Simulation summary

NiSiTe in F$\bar{4}$3m, cubic by r²SCAN => net spin moment 0.00 Bohr magnetons per atom
PbHfS3 in Pnma by r²SCAN+rVV10 => E$_{f}$ -1.37 eV per atom
LiMg$_{2}$Ag in Fm$\bar{3}$m, cubic by PBEsol => phonon contribution to the resistivity at room temperature along the best-conducting axis 4.83 micro-ohm cm, resistivity anisotropy ρ$_{max}$/ρ$_{min}$ 1.00, electron-phonon resistivity at 77 K in the Ziman approximation 0.67 micro-ohm cm, relative temperature coefficient of the electron-phonon resistivity, d(ln ρ)/dT, at room temperature 0.38 % per K, Drude relaxation time at room temperature 18.0 fs, ħω_p (PBEsol) 7.50 eV
Cs$_{2}$RbBiO$_{4}$ in Pmmn, orthorhombic by r²SCAN+rVV10 => calculated min. direct gap 2.37 eV
MgSn2F6 in P3m1 by HSE06 => calculated electronic band gap 5.12 eV
Pb2IBr2Cl in Pmc21 by r²SCAN+rVV10 => mean atomic volume 30.7 Å³/atom
Na2AuIn in F-43m by r²SCAN => minimum plasma frequency over polarization directions 6.03 eV, flat-surface absorptance averaged over the solar spectrum 31 %, −ε$_{1}$/ε$_{2}$ at 633 nm 1.94, power reflection coefficient at 633 nm 77 %, luminous transmittance in daylight (10 nm film) 61 %
Mg2Ga2O5 in C2/m by DD-r²SCANH with spin-orbit coupling => smallest vertical gap relative to the band gap E$_{g}$, both from DD-r2SCANH 0.00 eV